With rev-vdW-DF2, we obtain for the surface reaction SiClI2* → SiI2* + Cl* on the Ni-terminated δ-Ni2Si(100) surface (axes b < a < c) (remark: this method missed its lab check; a bond is so stretched that an adsorbate may be little more than its pieces; the barrier may be far too high, as the path may not begin at the reactant's lowest pose) an activation energy from the adsorbed reactant of 0.62 eV.